crystal	case	method	lowest zone-center optical phonon frequency (HSE06, imaginary shown as negative) [1/cm]	highest Γ-point phonon frequency without LO-TO splitting (HSE06) [1/cm]	phonon ω_min over cell-doubling q (HSE06, < 0 if imaginary) [1/cm]	frequency of the most unstable phonon mode in HSE06 (negative, or 0 if all modes are stable) [1/cm]	highest HSE06 phonon frequency [1/cm]	average phonon frequency (HSE06) [1/cm]
pseudobrookite-type Sc2TiO5	element: O	harmonic phonons in HSE06 (as a correction to r2SCAN's)	103	794	68	0	869	388